Computed values

According to LDA (VWN), cubic zinc nickel oxide (ZnNi3O4) (Pm-3m) (remark: not the ground state) has a theoretical band gap Eg of 0.00 eV.

At the DFT (PBE) level, tetragonal tungsten germanide (WGe2) (I4/mmm) shows a ΔHf of 0.06 eV/atom.